DFT results

HSE06 predicts that tetragonal NbPt₈ in I4/mmm, tetragonal has a computed band gap of 0.0 eV. HSE06 gives the (001) surface of Ba4In2O in I41/amd (15.2 Å film) a computed band gap of 0.0 eV.